{"formula": "TaWMoSi6 (110)", "sg": "I4mm", "case": "slab thickness = 9.1 Å", "xc": "hybrid DFT (HSE06)", "remark": "doubtful", "density of states within about 0.2 eV of the Fermi energy [states/eV per atom]": 0.366}
{"formula": "GaAl3N2P2", "sg": "P3m1", "xc": "r²SCAN+rVV10", "E_form [eV atom⁻¹]": -0.64}
{"formula": "niobium", "sg": "P6_3/mmc", "case": "vanadium on a lattice site (16-fold site), 1/36 substitution", "xc": "DFT (r2SCAN)", "density of states within about 0.4 eV of the Fermi energy [states/eV per atom]": 0.820}
{"formula": "Mo2S2SeTe", "sg": "C2/m", "case": "nanosheet, layer count 3", "xc": "r²SCAN+D3(BJ)", "remark": "doubtful", "ionization energy [eV]": 4.71}
{"formula": "Mg2Pd3Sb (11-20)", "sg": "P-3m1", "case": "slab thickness = 6.8 Å", "xc": "DFT (r2SCAN)", "WF [eV]": 4.36}
{"formula": "ZrFe4P2", "sg": "P4_2/mnm", "case": "neutral point defect V_Fe, 28-atom cell, μ_i = μ_i(pure element)", "xc": "hybrid DFT (HSE06)", "remark": "doubtful: it includes the strain energy of another functional's geometry", "ΔE_f [eV]": 0.86}
{"formula": "CaAg2Ga", "sg": "R-3m", "case": "(10-10) surface, 7.8 Å film", "xc": "DFT (r2SCAN)", "WF [eV]": 3.59}
{"formula": "CoGeTe (001)", "sg": "Pbca", "case": "slab thickness = 5.5 Å", "xc": "DFT (PBEsol)", "WF [eV]": 4.86}
{"formula": "zirconium titanate (110)", "sg": "I4_1md", "case": "slab thickness = 7.1 Å", "xc": "hybrid DFT (HSE06)", "ionization energy [eV]": 8.54}
{"formula": "CuGe4", "sg": "P3_121", "xc": "r²SCAN+rVV10", "volume per atom [Å³/atom]": 17.7}
{"formula": "BaMgH4", "sg": "Cmcm", "case": "(110) surface, 11.8 Å film", "xc": "HISS", "calculated min. direct gap [eV]": 3.445}
{"formula": "La2InGe2", "sg": "P4/mbm", "case": "point defect Pb_In, 1/6 substitution", "xc": "DFT (PBEsol)", "ΔE_sub [eV]": 0.04}
{"formula": "AlNbCN (11-20)", "sg": "P3m1", "case": "slab thickness = 9.7 Å", "xc": "DFT (LDA)", "density of states within about 0.2 eV of the Fermi energy [states/eV per atom]": 0.381}
{"formula": "SrMoNiP2 (100)", "sg": "I-4m2", "case": "slab thickness = 3.9 Å", "xc": "HISS", "ionization energy [eV]": 4.47}
{"formula": "LaRhIn2 (001)", "sg": "Cmcm", "case": "slab thickness = 11.9 Å", "xc": "HISS", "remark": "doubtful: it includes the strain energy of another functional's geometry", "γ_surf [J/m^2]": 1.29}
{"formula": "Al3PAs2", "sg": "P6_3mc", "case": "point defect Se_As (site 1 of 2), 1/16 substitution", "xc": "DFT (PBEsol)", "calculated largest E_g near the Fermi energy [eV]": 1.150, "calculated energy of the lowest unoccupied state relative to the highest occupied state [eV]": 0.000}